First-principles data

Formula	Space group	Case	Method	Result
(10-10)-oriented Ag3Cu surface	P63/mmc	9.7 Å film	EAM (force field)	surface energy γ 0.96 J m⁻²
CsLiSnCl6	P312	-	PBEsol	CBM effective mass 1.06 m_0
(11-20)-oriented Sr3SSe2 surface	P-3m1	4.3 Å film	r2SCAN	surface energy γ 0.71 J m⁻²
(001)-oriented Sc3Rh surface	Pnma	9.0 Å film	PBEsol	surface energy γ 1.51 J m⁻²